[transition-state theory on optB88-vdW//r2SCAN+rVV10 (no better than guessing on published processes)] a-MoO3 (4.1 OH/nm², model of Mo native oxide) vs. a-SiO2 (4.1 OH/nm²), initial uptake of HfCl4 after the inhibitor butylphosphonic acid (100 Pa; a full layer wherever it stays), precursor at 10 Pa (remark: r2SCAN+rVV10 missed its lab check on sticking probabilities; first steps on ideal surfaces, not a film's selectivity; one patch of a glass that a learned potential made; the slab has a lower form; this approach missed its lab check on selectivity; uptake on SiO2 may be too high; uptake on oxidised Mo is rough): lg of the uptake rate on surface-oxidised Mo relative to that on SiO2, at 150 °C = 0.0, lg of the uptake rate on surface-oxidised Mo relative to that on SiO2, at 250 °C = 0.0, lg of the uptake rate on surface-oxidised Mo relative to that on SiO2, at 350 °C = 0.0